compound	functional	remark	result
R-3m As(0001) on I-42d ZnSnAs2(101)	r²SCAN+rVV10 with HSE06 band edges	this method failed a lab check: a barrier's change between two metals on one substrate	Schottky barrier Φ$_{n}$ 0.14 eV; Schottky barrier Φ$_{p}$ 0.50 eV
YPt$_{3}$ on a Si(001) substrate	r²SCAN with HSE06 band edges	this method failed its lab check	Schottky barrier Φ$_{n}$ 0.72 eV; Schottky barrier Φ$_{p}$ 0.39 eV
Fddd TiSi2(010) on Pnnm In4Se3(010)	r²SCAN+rVV10 with HSE06 band edges	this method failed a lab check: a barrier's change between two metals on one substrate	Schottky barrier Φ$_{n}$ 0.06 eV; Schottky barrier Φ$_{p}$ 0.57 eV
ScSi on a Si(111) substrate, with segregated Pd	r²SCAN with HSE06 band edges	this method failed its lab check	Schottky barrier Φ$_{n}$ 0.50 eV; Schottky barrier Φ$_{p}$ 0.62 eV
Cu(111) on YF3(001) (β-YF3 structure)	r²SCAN+rVV10 with HSE06 band edges	-	Schottky barrier Φ$_{n}$ 4.18 eV
ScSi on a Si(001) substrate, with segregated W	r²SCAN with HSE06 band edges	this method failed its lab check	Schottky barrier Φ$_{n}$ 0.24 eV; Schottky barrier Φ$_{p}$ 0.88 eV
YPt$_{3}$ on a 3C-SiC(110) substrate	r²SCAN with HSE06 band edges	this method failed its lab check	Schottky barrier Φ$_{n}$ 0.54 eV; Schottky barrier Φ$_{p}$ 1.69 eV
YC$_{2}$ on an AlN(0001) substrate	r²SCAN with HSE06 band edges	this method failed its lab check	Schottky barrier Φ$_{n}$ 1.79 eV; Schottky barrier Φ$_{p}$ 3.81 eV